α-cristobalite SiO2(101) with 4.9 single silanols per nm², band of the rock of CH3 bonded to Si (the highest in wavenumber of 3 such; 3 modes per cell) at the reacting site before the step O-SiMe3* + ZrCp(NMe2)3 → O-Zr(C5H5)(NMe2)2* + SiMe3(NMe2) (earlier: SiMe3(NMe2) binds at O-H and loses NMe2 as HNMe2), 1.6 nm² cell
functional: DFT-PBEsol
remark: not checked against measurements; rough, from few k-points
in-plane IR intensity per cell (x + y): 380 km/mol

Si(001)-(2×1) surface covered with adsorbed hydrogen, band of the bend of SiH bonded to three Si (the higher in wavenumber of 2 such; one mode per cell) at the reacting site after the step BH3(g) + H* → BH2* + H2(g) (at a surface Ge atom next to Si), supercell cross-section 2.4 nm²
functional: DFT-PBEsol
remark: not checked against measurements; the product may have lower forms
surface-normal component of the infrared intensity per cell: 0.4 km/mol

β-Si₃N₄(0001) with 6.0 NH₂/nm² and 6.0 NH/nm², band of the N-C stretch of CH2 bonded to C and N (mixed with the rock of CH3 bonded to C; C-C stretch of CH3 bonded to C; one mode per cell) at the reacting site after the step N-Hf(NH2)(NEtMe)2* + NH3 → N-Hf(NH2)2(NEtMe)* + HNEtMe (earlier: Hf(NEtMe)4 binds at N-H and loses NEtMe as HNEtMe, then NH3 replaces the grafted group's NEtMe with NH2, releasing HNEtMe), supercell cross-section 1.5 nm²
functional: DFT-PBEsol
remark: not checked against measurements; the product may have lower forms
surface-normal component of the infrared intensity per cell: 1.0 km/mol